Simulation summary

* cubic silver oxide: GW (G0W0 from PBE) calculated bandgap 1.01 eV [experiment: band gap 1.2 eV (300 K)]
* cubic perovskite calcium titanate, at 1.5 GPa: RPBE calculated bandgap 1.98 eV [experiment: CaTiO3 (Pnma) at ambient pressure: band gap 3.4 eV (ceramic, approximate)]